the aqueous cleavage of the Ge-Si bond of Ge(OSiH3)3-SiH3 (a cluster model of SiGe under its native oxide) by HF, 3 further explicit waters, etchant at 1 mol/L, direct path with no adduct; ωB97M-V/C-PCM//B3LYP-D4 (remark: this method missed its lab check); Gibbs energy change ΔG for forming the prereaction complex from the separated reactants at 25 °C: 32.3 kJ/mol; relative Gibbs energy of the TS at 25 °C (Ge-F formation, Ge-Si cleavage and 4 H transfers, separated reactants = 0): 200.2 kJ/mol; Gibbs free energy change from the separated reactants to the product complex at 25 °C: 5.8 kJ/mol
Si-O scission by F⁻ (aqueous, HSQ cluster model SiH2(OH)-OSiH3), associative attack at 1 molar etchant, with 3 more water molecules included explicitly; DLPNO-CCSD(T)/CBS//B3LYP-D4 plus ωB97M-V/SMD solvation (remark: this method missed its lab check); Gibbs energy change ΔG for forming the prereaction complex from the separated reactants at 25 °C: 28.3 kJ/mol; ΔG‡(TS1) vs. separated reactants (Si–F formation, 25 °C): 50.7 kJ/mol; relative Gibbs energy of the intermediate adduct (25 °C, separated reactants taken as zero): 24.5 kJ/mol; Gibbs free energy change from the separated reactants to the product complex at 25 °C: 37.5 kJ/mol
Si–O bond cleavage in Si(CH3)3-OSi(OH)3 (silylated oxide or low-k film cluster model) by OH⁻ in aqueous solution, associative attack at 1 molar etchant, with 3 more water molecules included explicitly; r2SCAN-D4/SMD//B3LYP-D4 (remark: this method missed its lab check); Gibbs energy change ΔG for forming the prereaction complex from the separated reactants at 25 °C: -16.2 kJ/mol; ΔG‡(TS1) vs. separated reactants (Si–O formation, 25 °C): 70.5 kJ/mol; relative Gibbs energy of the intermediate adduct (25 °C, separated reactants taken as zero): 64.3 kJ/mol; ΔG_TS2 relative to the free reactants (Si-O breaking, T = 25 °C): 71.6 kJ/mol; Gibbs free energy change from the separated reactants to the product complex at 25 °C: -4.0 kJ/mol
aqueous cleavage of the Si-O bond of Si(C3H7)(OH)2-OSiH3 (a cluster model of a low-k film or a silane's monolayer) by water (helped by H3PO4), associative attack at 1 molar etchant, with 3 more water molecules included explicitly; ωB97M-V/SMD//B3LYP-D4 (remark: this method missed its lab check); Gibbs energy change ΔG for forming the prereaction complex from the separated reactants at 25 °C: 31.8 kJ/mol; ΔG‡(TS1) vs. separated reactants (Si–O formation, 25 °C): 84.0 kJ/mol; relative Gibbs energy of the intermediate adduct (25 °C, separated reactants taken as zero): 79.7 kJ/mol; Gibbs free energy of TS2 (Si–O bond cleavage with 2 H transfers) relative to the separated reactants at 25 °C: 92.6 kJ/mol; Gibbs free energy change from the separated reactants to the product complex at 25 °C: 49.0 kJ/mol
aqueous cleavage of the Si-O bond of SiF3-OAs(OH)2 (a cluster model of arsenic-doped oxide) by water (helped by H3PO4), associative attack at 1 molar etchant, with 3 more water molecules included explicitly; LC-ωPBE-D3(BJ)/SMD//B3LYP-D4 (remark: this method missed its lab check); Gibbs energy change ΔG for forming the prereaction complex from the separated reactants at 25 °C: 20.9 kJ/mol; ΔG‡(TS1) vs. separated reactants (Si–O formation, 25 °C): 26.1 kJ/mol; Gibbs energy change from the separated reactants to the first intermediate (adduct) at 25 °C: 12.5 kJ/mol; free energy of the hydrogen-transfer transition state TS2 with respect to the isolated reactants at 25 °C: 29.7 kJ/mol; ΔG of the second intermediate vs. separated reactants (adduct, 25 °C): 5.4 kJ/mol; free energy of the third activated complex (H transfer) relative to the sum of the individual reactant free energies at 25 °C: 27.7 kJ/mol
the aqueous cleavage of the Si-Ge bond of SiH(GeH3)2-GeH3 (a cluster model of SiGe) by F⁻, 3 further explicit waters, etchant at 1 mol/L, associative path; LC-ωPBE-D3(BJ)/SMD//B3LYP-D4 (remark: this method missed its lab check); Gibbs energy change ΔG for forming the prereaction complex from the separated reactants at 25 °C: 36.9 kJ/mol; ΔG‡(TS1) vs. separated reactants (Si–F formation, 25 °C): 79.7 kJ/mol; Gibbs energy change from the separated reactants to the first intermediate (adduct) at 25 °C: 67.9 kJ/mol; ΔG of the second intermediate vs. separated reactants (bond broken, new group bound to the center, 25 °C): 103.1 kJ/mol; TS3 free energy relative to the reactants at infinite separation (Si-O bond-forming step with H transfer, T = 25 °C): 112.6 kJ/mol; Gibbs free energy change from the separated reactants to the product complex at 25 °C: 8.5 kJ/mol
aqueous cleavage of the Si-B bond of Si(OH)3-BH3⁻ (a cluster model of boron-doped silicon) by HF2⁻, 1 M etchant, +3 explicit H2O, direct reaction, no adduct formed; LC-ωPBE-D3(BJ)/SMD//B3LYP-D4 (remark: this method missed its lab check; continuum solvation is poor at so high a charge); Gibbs energy change ΔG for forming the prereaction complex from the separated reactants at 25 °C: 27.2 kJ/mol; ΔG‡ of the first step (H transfer) measured from the separated reactants at 25 °C: 104.0 kJ/mol; Gibbs energy change on forming the intermediate (bond not yet broken) from the isolated reactants at 25 °C: 42.7 kJ/mol; Gibbs energy of the second transition state relative to the separated reactants (Si-F forms and Si-B breaks, 25 °C): 84.7 kJ/mol; Gibbs free energy change from the separated reactants to the product complex at 25 °C: -84.0 kJ/mol
aqueous cleavage of the Si-Si bond of Si(BH3⁻)(SiH3)(OH)-SiH3 (a cluster model of silicon with boron) by HF2⁻, 1 M etchant, +3 explicit H2O, direct reaction, no adduct formed; LC-ωPBE-D3(BJ)/SMD//B3LYP-D4 (remark: this method missed its lab check; continuum solvation is poor at so high a charge); Gibbs energy change ΔG for forming the prereaction complex from the separated reactants at 25 °C: 25.6 kJ/mol; Gibbs free energy of the first transition state (Si-F bond formation and Si-Si bond cleavage) relative to the separated reactants at 25 °C: 108.9 kJ/mol; Gibbs free energy change from the separated reactants to the bond-cleaved intermediate bearing a new group on the central atom at 25 °C: 79.8 kJ/mol; Gibbs free energy of TS2 (3 H transfers) relative to the separated reactants at 25 °C: 79.8 kJ/mol; Gibbs free energy change from the separated reactants to the product complex at 25 °C: -60.9 kJ/mol
the aqueous cleavage of the Si-H bond of SiH(GeH3)F-H (a cluster model of SiGe) by HF, 3 further explicit waters, etchant at 1 mol/L, associative path; ωB97M-V/C-PCM//B3LYP-D4 (remark: this method missed its lab check); Gibbs energy change ΔG for forming the prereaction complex from the separated reactants at 25 °C: 28.2 kJ/mol; ΔG‡(TS1) vs. separated reactants (Si–F formation, 25 °C): 43.3 kJ/mol; relative Gibbs energy of the intermediate adduct (25 °C, separated reactants taken as zero): 41.2 kJ/mol; free energy of the second transition state (Si–H bond breaking and hydrogen transfer) with respect to the isolated reactants at 25 °C: 71.5 kJ/mol; Gibbs free energy change from the separated reactants to the product complex at 25 °C: -67.3 kJ/mol
aqueous cleavage of the Si-H bond of Si(OSiH3)3-H (a cluster model of silicon's native oxide) by water (helped by H3PO4), associative attack at 1 molar etchant, with 3 more water molecules included explicitly; ωB97M-V/SMD//B3LYP-D4 (remark: this method missed its lab check); Gibbs energy change ΔG for forming the prereaction complex from the separated reactants at 25 °C: 36.3 kJ/mol; relative Gibbs energy of the intermediate adduct (25 °C, separated reactants taken as zero): 79.0 kJ/mol; relative Gibbs free energy of transition state 2 at 25 °C (Si–H bond cleavage plus 2 H transfers, separated reactants = 0): 113.7 kJ/mol; Gibbs free energy change from the separated reactants to the product complex at 25 °C: -55.4 kJ/mol
hydrolysis of Si(OH)3–OSiH3 (a cluster mimicking SiO2) at the Si–O bond promoted by H3PO4(aq), associative attack at 1 molar etchant, with 3 more water molecules included explicitly; DLPNO-CCSD(T)/CBS//B3LYP-D4 plus ωB97M-V/SMD solvation (remark: this method missed its lab check); Gibbs energy change ΔG for forming the prereaction complex from the separated reactants at 25 °C: 18.2 kJ/mol; ΔG‡(TS1) vs. separated reactants (Si–O formation, 25 °C): 69.7 kJ/mol; Gibbs energy change from the separated reactants to the first intermediate (adduct) at 25 °C: 69.6 kJ/mol; free energy of the hydrogen-transfer transition state TS2 with respect to the isolated reactants at 25 °C: 86.5 kJ/mol; ΔG of the second intermediate vs. separated reactants (adduct, 25 °C): 84.9 kJ/mol; relative Gibbs energy of intermediate 3 (adduct, 25 °C, separated reactants = 0): 95.5 kJ/mol
cleavage of the Si–N bond by aqueous HF2⁻ in the Si(CH3)3-NHSiH3 cluster model of SiCN, associative attack at 1 molar etchant, with 3 more water molecules included explicitly; LC-ωPBE-D3(BJ)/SMD//B3LYP-D4 (remark: this method missed its lab check); Gibbs energy change ΔG for forming the prereaction complex from the separated reactants at 25 °C: 29.1 kJ/mol; ΔG‡(TS1) vs. separated reactants (Si–F formation, 25 °C): 79.4 kJ/mol; relative Gibbs energy of the intermediate adduct (25 °C, separated reactants taken as zero): 51.9 kJ/mol; Gibbs free energy change from the separated reactants to the product complex at 25 °C: 2.5 kJ/mol
hydrolytic cleavage of the silicon–oxygen bond of the SiO2 model compound Si(OSiH3)3-OH by H2O in an aqueous medium, associative reaction in pure water with 3 more waters included explicitly; ωB97M-V/SMD//B3LYP-D4 (remark: this method missed its lab check); Gibbs energy change ΔG for forming the prereaction complex from the separated reactants at 25 °C: 15.9 kJ/mol; Gibbs energy change from the separated reactants to the first intermediate (adduct) at 25 °C: 54.5 kJ/mol; ΔG of the second intermediate vs. separated reactants (adduct, 25 °C): 81.7 kJ/mol; relative Gibbs energy of intermediate 3 (adduct, 25 °C, separated reactants = 0): 52.4 kJ/mol; Gibbs free energy change from the separated reactants to the product complex at 25 °C: 17.8 kJ/mol
Ge-Si bond oxidation in an aqueous medium with H2O2 as the oxidizing agent (SiGe represented by a GeHF2-SiH3 cluster), reactants plus 3 explicit H2O, etchant conc. 1 M, multistep oxidative route; ωB97M-V/SMD//B3LYP-D4 (remark: this method missed its lab check); Gibbs energy change ΔG for forming the prereaction complex from the separated reactants at 25 °C: 20.4 kJ/mol; ΔG(IM1) vs. separated reactants (bond intact, 25 °C): 47.3 kJ/mol; G(INT2) − G(separated reactants) at 25 °C (bond cleaved, no new bond in its place): 27.6 kJ/mol; Gibbs energy of the third transition state relative to the separated reactants (Ge-O forms, O-O breaks and H transfer, 25 °C): 85.4 kJ/mol; Gibbs free energy change from the separated reactants to the product complex at 25 °C: -436.0 kJ/mol
H3PO4-induced Si–O bond breaking in Si(OH)3-OAs(OH)2, a model compound for arsenic-doped oxide (AsSG), in water, associative attack at 1 molar etchant, with 3 more water molecules included explicitly; ωB97M-V/SMD//B3LYP-D4 (remark: this method missed its lab check); Gibbs energy change ΔG for forming the prereaction complex from the separated reactants at 25 °C: 18.5 kJ/mol; ΔG‡(TS1) vs. separated reactants (Si–O formation, 25 °C): 62.5 kJ/mol; Gibbs energy change from the separated reactants to the first intermediate (adduct) at 25 °C: 54.0 kJ/mol; ΔG of the second intermediate vs. separated reactants (adduct, 25 °C): 59.2 kJ/mol; relative Gibbs energy of TS3 (Si-O scission, 25 °C, separated reactants = 0): 63.7 kJ/mol; Gibbs free energy change from the separated reactants to the product complex at 25 °C: 12.2 kJ/mol
the aqueous cleavage of the Hf-N bond of Hf(NH2)3-NHHf(NH2)3 (a cluster model of a nitrogen-rich nitride of Hf) by water, 3 further explicit waters, in pure water, hydrolysis; PBE0-D3(BJ)/SMD//B3LYP-D4 (remark: this method missed its lab check; includes the metal's uptake of water; the metal may hold too few waters; forms with a further bridge, which can be much lower, were left out); Gibbs energy change ΔG for forming the prereaction complex from the separated reactants at 25 °C: -377.5 kJ/mol; ΔG‡ (Hf–N cleavage, 25 °C, vs. separated reactants): -329.9 kJ/mol; Gibbs free energy change from the separated reactants to the product complex at 25 °C: -340.0 kJ/mol